According to HSE06, a carbon dopant on a silicon site complexed with an oxygen interstitial in low quartz (silica) (charge -1, spin 1/2, about C1 symmetry, nucleus: O with 2 Si at 1.58 to 1.71 Å, 2.34 Å from the atom with the most spin) (remark: this charge is never the stable one) has a ¹⁷O isotropic hyperfine coupling constant of -16.5 MHz, an axial component of the ¹⁷O hyperfine tensor, (A∥ − A_iso)/2 of -7.00 MHz, a ¹⁷O NQCC of -5.41 MHz, an asymmetry of the EFG tensor of 0.08, a ∫(ρ↑ − ρ↓) dV over the atom's Voronoi cell of 0.036 electrons and a s contribution to the site's PAW-sphere spin magnetisation of 0.002 electrons.
At the PBEsol on HSE06 geometries level, an indium dopant on a hafnium site in m-hafnia (charge +1, spin 1, about C1 symmetry, nucleus: O with 3 Hf at 2.04 to 2.16 Å, 2.65 Å from the atom with the most spin) (remark: a lower, rearranged state exists) shows a ¹⁷O isotropic hyperfine coupling constant of -3.95 MHz, an axial component of the ¹⁷O hyperfine tensor, (A∥ − A_iso)/2 of -9.12 MHz, a ¹⁷O NQCC of -1.79 MHz and a ∫(ρ↑ − ρ↓) dV over the atom's Voronoi cell of 0.117 electrons.
At the HSE06 level, a gallium dopant on an aluminum site in sapphire (aluminum oxide) (charge -1, spin 1/2, about C3 symmetry, nucleus: O with 3 Al at 1.80 to 1.91 Å and 1 Ga at 2.00 Å, 2.0 Å from the atom with the most spin, mean of 3 alike) (remark: this charge is never the stable one) shows a ¹⁷O isotropic hyperfine coupling constant of -167 MHz, an axial component of the ¹⁷O hyperfine tensor, (A∥ − A_iso)/2 of -16.2 MHz, a ¹⁷O NQCC of 1.96 MHz, an asymmetry of the EFG tensor of 0.74, a ∫(ρ↑ − ρ↓) dV over the atom's Voronoi cell of 0.108 electrons and a s contribution to the site's PAW-sphere spin magnetisation of 0.018 electrons.